DFT results

1. rutile TiO2 with 3 P for Ti and 1 Li for Ti in 16 formula units, lowest arrangement found, stress-free, space group P1, the ideal rutile cell's axes a ≤ b, single domain at 0 K and fixed strain: LDA (remark: the same calculation in r2SCAN+rVV10 missed its lab check; the rutile cell can't hold a distortion that may lower it; the cell is polar, so this may be a frozen ferroelectric's response; undoped rutile TiO2 comes out much too soft) smallest principal static dielectric constant ε_s,min 36.9, second-largest principal static dielectric constant 50.8, largest principal zero-frequency dielectric constant 53.8
2. amorphous HfO2 with 6.7 F atoms/nm², O atom (bonded to Mo, and to Hf of the surface; one of 2 alike) of intact adsorbed MoO2Cl2, coverage 0.84 per nm²: PBEsol ΔSCF on r²SCAN+rVV10 geometries (remark: not checked against measurements; one small patch, and a learned potential made the glass; the surface is metastable, as it has a lower form; at best metastable, as a reacted form is lower; less sure, as electrons probably drifted into a level that the hole pulls down) O 1s binding energy shift relative to O bonded to Mo in gas-phase MoO2Cl2 -0.34 eV
3. O(2×1)/W(110) with threefold-hollow adsorption at θ_O = 0.5, Si atom (in C3H9Si; bonded to 3 C, and to O of the surface) of reacted SiMe3Cl (split into C3H9Si (on O) and Cl (on W)), coverage 0.88 per nm²: r²SCAN ΔSCF on r²SCAN+rVV10 geometries (remark: its lab check passed, but had no case like this; other products may be lower) Si 2p3/2 binding energy (referenced to the Fermi level, calibrated to one measured line) 101.01 eV
4. cubic BAs in F-43m, Cd on B's site: r²SCAN unpaired electron count at charge 0 1, unpaired electron count at charge -1 0.0, m_loc(Cd), q = 0, PAW-sphere projection 0.07 μB
5. Si0.5Ge0.5(100)-(2×1), with one Cl on each dimer atom, N atom (in C6H16NSi; bonded to 2 C and Si) of reacted SiH3(NiPr2) (split into C6H16ClNSi (with Cl from the slab, with no bond to the surface) and H (on Ge)), coverage 0.82 per nm²: HSE06 ΔSCF on r²SCAN+rVV10 geometries (remark: not checked against measurements; one random arrangement of the alloy; other products may be lower) N 1s binding energy shift relative to N bonded to 2 C and Si in gas-phase SiH3(NiPr2) -0.32 eV
6. silicon (111) surface, fully fluorine-terminated with one F per top Si atom, after adsorbing 5.2 F per nm², reaction HF(g) → F(surface) + 1/2 H2(g), 1.15 nm² cell: r²SCAN+rVV10 (remark: this method missed its lab check on metals; a rebuilt layer, which a real surface needn't reach) average reaction energy from zero to this coverage -1.11 eV
7. amorphous In-Ga-Zn oxide (In:Ga:Zn = 1:2:1), In atom (with a share of the trapped electrons; neighbours O at 2.18, 2.20, 2.30 and 2.38 Å; nearest metal Ga at 2.70 Å; 1.98 Å from the defect) at an O vacancy (charge 0; the missing O was bonded to 1 In and 3 Ga; nearest metals Ga at 1.4 Å, In at 2.0 Å, Ga at 2.3 Å, Ga at 2.6 Å and Ga at 3.5 Å): r²SCAN (remark: a learned potential made the glass) number of s electrons gained within the atom's sphere on introducing the defect 0.14
8. non-crystalline Ga-Zn oxide of metal composition Ga:Zn = 2:1, O atom (bonded to 2 Ga and 1 Zn; 2.79 Å from the defect) at an O vacancy holding one H (charge +1; as H on metal; the missing O was bonded to 2 Ga and 1 Zn; nearest metals Ga at 1.7 Å, Zn at 1.8 Å, Ga at 3.0 Å, Zn at 3.3 Å and Ga at 3.5 Å): HSE06 on r²SCAN geometries (remark: such values missed their lab check; a learned potential made the glass) electric quadrupole coupling constant C_Q of the O-17 nucleus 5.50 MHz